Computed values

1. HfPtSi (space group Pnma), r2SCAN structure, axes b < a < c: r2SCAN + SOC (remark: its Fermi surface is small, so slight doping could change this greatly) ballistic-limit conductance per cross-sectional area, current crossing the (111) plane 0.0446 ×10¹⁵ S/m²
2. monoclinic hafnium oxide, W dopant on a Hf site (W_Hf), charge -1, spin 3/2, about C1 symmetry, nucleus: Hf with 7 O at 2.04 to 2.24 Å, 3.15 Å from the atom with the most spin: HSE Voronoi spin population of the atom 0.007 electrons, s contribution to the site's PAW-sphere spin magnetisation 0.001 electrons, integrated d spin density inside the atomic PAW sphere 0.005 electrons
3. HCO on the (111) surface of molybdenum: r2SCAN+rVV10//rev-vdW-DF2 (remark: the same calculation in rev-vdW-DF2 missed its lab check) ΔE_form with CH4, H2O and H2 gases as the energy reference 0.83 eV
4. heavily Zr-doped ZnO (P6₃mc) at a doping level of 8.8×10²⁰ cm⁻³ (2.08% of Zn replaced), non-SOC calculation, ordered array of neutral impurities, host at its undoped r2SCAN lattice constants: TASK on r2SCAN geometries (remark: the same calculation in HSE06 missed its lab check) calculated band-gap change ΔEg for jellium electron doping of the pure host to the same carrier concentration -0.093 eV, shift of the absorption edge to higher energy in the dopant-free host with the same number of extra electrons in jellium 1.509 eV, electron effective mass from the plasma frequency (undoped host in jellium, same n) 0.503 mₑ, bare plasma frequency ωp of the dopant-free host with equally many electrons in jellium 2.20 eV